We ran HSE06-D3(BJ)//r²SCAN+rVV10 on the reaction O-H* + SiH2I2 → O-SiHI2* + H2 on amorphous SiO2 with 4.1 OH/nm² (1.45 nm² surface unit cell) (remark: r2SCAN+rVV10 missed its lab check on barriers; one patch of a glass that a learned potential made; the slab has a lower form) and found that its activation barrier from the adsorbed state is 1.47 eV and its E_TS − E(separated reactants) is 0.51 eV.
We ran HSE06-D3//r²SCAN+rVV10 on AlMe2Cl adsorbed on chlorinated monoclinic HfO2(-111), with 2.3 terminal Cl and 6.9 bridging Cl per nm² (adsorbed without dissociation, 0.76/nm²) (remark: not checked against measurements) and found that its E(adsorbate/surface) − E(surface) − ½E([AlMe2Cl]2) is -0.23 eV.
We ran HSE06 on r²SCAN geometries on an O atom (bonded to 3 In and 1 Zn; 2.99 Å from the defect) at interstitial H (charge +1; as a hydroxyl; nearest metals Zn at 2.2 Å, Zn at 2.4 Å, Zn at 2.7 Å, In at 2.7 Å and In at 2.9 Å) in a-InGaZnO4 (remark: such values missed their lab check; a learned potential made the glass) and found that its ¹⁷O quadrupole coupling constant (C_Q) is -2.91 MHz.
When bis(ethylcyclopentadienyl)ruthenium adsorbed on a full inhibitor layer of butylamine (bound by BuNH2 → C4H11N*; 1.7 per nm²), less one molecule per cell, on a-Si3N4 with 4.3 NH2/nm² and 4.3 NH/nm² (10 Pa gas pressure, 1.16 nm² cell) is calculated with transition-state theory on rev-vdW-DF2//r²SCAN+rVV10 (remark: not checked against measurements; one patch of a glass that a learned potential made; the slab has a lower form; with estimated vibrations), the log10(equilibrium coverage) of the molecularly adsorbed species at 250 °C, as a fraction of sites and with reactions neglected is -6.2.
When the reaction O(g) → O(surface) on O/Ru(10-10) with 8.7 O atoms nm⁻² adsorbed on the originally clean surface (surface unit cell of 0.92 nm²) is calculated with rev-vdW-DF2//r²SCAN+rVV10 (remark: r2SCAN+rVV10 missed its lab check; r2SCAN+rVV10's magnetism here may be an artefact), the average reaction energy from zero to this coverage is -5.84 eV.
When the reaction Mo(NtBu)2(NMe2)2 → Mo(NtBu)2(NMe2)* + NMe2* (Mo(NtBu)2(NMe2)2 = bis(tert-butylimido)bis(dimethylamido)molybdenum) at a full inhibitor layer of ethanol (bound by EtOH → C2H5O* + ½ H2; 6.7 per nm²), less one molecule per cell, on clean W(110) (1.48 nm² surface unit cell) is calculated with rev-vdW-DF2//r²SCAN+rVV10 (remark: not checked against measurements; its electronic state is in doubt; the reference layer relaxed to a lower form), the E_TS − E(separated reactants) is 2.42 eV, the activation barrier from the adsorbed state is 3.12 eV and the ΔE_TS, inhibited minus uninhibited surface, each at its best site is 7.17 eV.
We ran harmonic transition-state theory on RPBE//rev-vdW-DF2 on the reaction N2H4* → 2 NH2* on Mo(110) precovered with 6.2 Br per nm² (1.12 nm² cell) (remark: any barrier to entering the layer is left out) and found that its log10 of the unblocked reaction probability per gas-surface encounter at 300 °C (no blocking by the layer) is -4.5.
We ran BEEF-vdW on rescaled rev-vdW-DF2 geometries on a single In_Al defect 5.8 Å beneath the Al-terminated RuAl(100) surface (remark: the same calculation in rev-vdW-DF2 missed its lab check on pure metals) and found that its substitution energy of In for Al (In referenced to gas-phase InH3 minus 3/2 H2, Al to solid Al) is 0.14 eV.
When a substitutional Au impurity neighboring the O interstitial in diamond cubic Si (Fd-3m, cubic) (charge +1, Cs symmetry, local vibrational mode: the 2nd highest of 2, mostly of atoms other than the defect's O) is calculated with r2SCAN, the kinetic energy fraction of the mode localized on a Si neighbor at 1.64 Å from the defect O is 0.49, the kinetic energy fraction of the mode localized on a Si neighbor at 1.62 Å from the defect O is 0.43 and the KE(defect O)/KE(mode) is 0.05.
We ran HISS on interstitial hydrogen in amorphous indium gallium zinc oxide (In:Ga:Zn = 1:1:4) (156-atom supercell, sample 5) (remark: a learned potential made the glass; not checked against measurements) and found that its energy below the CB edge at which the formation energies of the most stable +1 site and the most stable -1 site cross (hydride only for charge -1) is -0.48 eV and its E_CBM − ε(+1/-1), each charge state in its own ground-state site is -0.30 eV.
When Mo_3 on monolayer h-BN (no chemical reaction with the support) is calculated with r²SCAN+rVV10 (remark: this method missed its lab check), the energy of the heaped or upright form less the flat-lying form is 0.52 eV.
We ran rev-vdW-DF2 on TaF5(ad) + Al(N(CH3)2)2(ad) → TaF4(ad) + Al(N(CH3)2)2F(ad) on Al3Ta(110) (Al-terminated) (remark: this method missed its lab check) and found that its activation barrier with respect to the separately adsorbed reactants is 0.09 eV.